First-principles data

[the study of a magnetic slab (r2SCAN)] Mn2FeCo in F-43m: surface enhancement of the magnetic moment of the most magnetic element = 0.37 μB